Calculated properties

Within r2SCAN + T-matrix and Boltzmann transport, a substitutional cobalt atom in carbon (space group #227) (q = +1, defect density 1×10²⁰ cm⁻³, without phonon-carrier scattering) (remark: this method missed its lab check on dopants that give free carriers) is found to have a ⟨τ$_{ph}$-def⁻¹⟩ at 4 THz (IFC perturbation only) of 0.14 ns⁻¹, a ⟨τ$_{ph}$-def⁻¹⟩ at 6 THz (IFC perturbation only) of 0.74 ns⁻¹, a ⟨τ$_{ph}$-def⁻¹⟩ at 8 THz (IFC perturbation only) of 2.6 ns⁻¹, a ⟨τ$_{ph}$-def⁻¹⟩ at 12 THz (IFC perturbation only) of 30 ns⁻¹, a ⟨τ$_{ph}$-def⁻¹⟩ at 16 THz (IFC perturbation only) of 160 ns⁻¹ and a ⟨τ$_{ph}$-def⁻¹⟩ at 24 THz (IFC perturbation only) of 90 ns⁻¹.
Ge on In's site in zinc-blende InAs (space group F-43m) (charge +1, no free-carrier scattering, 1e20 defects/cm³) was studied in PBEsol (partly with r2SCAN force constants) + T-matrix and Boltzmann transport (remark: the same calculation in r2SCAN missed its lab check on dopants that give free carriers; the defect's scattering is probably a little low; the host's gap nearly or wholly closes in this functional), where its ⟨τ$_{ph}$-def⁻¹⟩ at 0.5 THz (IFC perturbation only) equals 0.020 ns⁻¹, its ⟨τ$_{ph}$-def⁻¹⟩ at 1 THz (IFC perturbation only) equals 1.2 ns⁻¹, its ⟨τ$_{ph}$-def⁻¹⟩ at 1.5 THz (IFC perturbation only) equals 30 ns⁻¹ and its ⟨τ$_{ph}$-def⁻¹⟩ at 2 THz (IFC perturbation only) equals 36 ns⁻¹.
Copper at an interstitial site in 3C-silicon carbide (q = +1, defect density 1×10²⁰ cm⁻³, without phonon-carrier scattering) was studied in r2SCAN + T-matrix and Boltzmann transport (remark: this method missed its lab check on dopants that give free carriers; the defect's scattering is probably a little low), where its ⟨τ$_{ph}$-def⁻¹⟩ at 2 THz (IFC perturbation only) equals 0.097 ns⁻¹, its ⟨τ$_{ph}$-def⁻¹⟩ at 3 THz (IFC perturbation only) equals 0.56 ns⁻¹, its ⟨τ$_{ph}$-def⁻¹⟩ at 4 THz (IFC perturbation only) equals 2.1 ns⁻¹, its ⟨τ$_{ph}$-def⁻¹⟩ at 6 THz (IFC perturbation only) equals 15 ns⁻¹, its ⟨τ$_{ph}$-def⁻¹⟩ at 8 THz (IFC perturbation only) equals 59 ns⁻¹ and its ⟨τ$_{ph}$-def⁻¹⟩ at 12 THz (IFC perturbation only) equals 90 ns⁻¹.
A barium substitutional on aluminum in aluminum nitride (q = -1, defect density 1×10²⁰ cm⁻³, without phonon-carrier scattering) was studied in PBEsol (partly with r2SCAN force constants) + T-matrix and Boltzmann transport (remark: the same calculation in r2SCAN missed its lab check on dopants that give free carriers; the defect's scattering is probably a little low; from a small supercell, whose images affect the defect strongly), where its ⟨τ$_{ph}$-def⁻¹⟩ at 2 THz (IFC perturbation only) equals 2.5 ns⁻¹, its ⟨τ$_{ph}$-def⁻¹⟩ at 3 THz (IFC perturbation only) equals 28 ns⁻¹, its ⟨τ$_{ph}$-def⁻¹⟩ at 4 THz (IFC perturbation only) equals 260 ns⁻¹, its ⟨τ$_{ph}$-def⁻¹⟩ at 6 THz (IFC perturbation only) equals 160 ns⁻¹, its ⟨τ$_{ph}$-def⁻¹⟩ at 8 THz (IFC perturbation only) equals 120 ns⁻¹ and its ⟨τ$_{ph}$-def⁻¹⟩ at 12 THz (IFC perturbation only) equals 66 ns⁻¹.